## CdTiSi2O7 [C2]
HSE06 results
calculated smallest direct gap: 4.686 eV
hole mass (harmonic mean over directions): 2.220 m_e
median energy of the optical transitions: 10.59 eV

## C8H4As2 [P21/c]
r2SCAN results
remark: doubtful: it includes the strain energy of another functional's geometry
energy of formation: 0.34 eV per atom

## CaTl2Bi2 [P63/mmc]
r2SCAN results
density of states within about 0.2 eV of the Fermi level: 0.235 states/eV per atom
shear modulus (Hill average): 11.57 GPa
Young's modulus (Hill average): 30.63 GPa
elastic constant C11: 46.75 GPa
elastic constant C12: 19.92 GPa
elastic constant C13: 20.65 GPa

## TaW3Se8 [P-6m2], +1% uniaxial strain along [11-20]
HSE06+D3(BJ) results
calculated band gap: 0.00 eV

## SrAuO2 [C2/m], -0.5% uniaxial strain along [010]
MS-B86bl results
mean electron mass: 0.56 electron masses

## KNaSr2Cl6 [R3], -2.4% biaxial strain in the (10-10) plane
LDA results
mean electron mass: 0.42 electron masses

## C3S8 [P-1], at 2 GPa
MACE-MPA-0+D3(BJ) (machine-learned potential) results
remark: without LO-TO splitting
top optical phonon: 1411 cm⁻¹

## Zn7Se5Te2 [R3m]
r2SCAN results
mean electron mass: 0.12 electron masses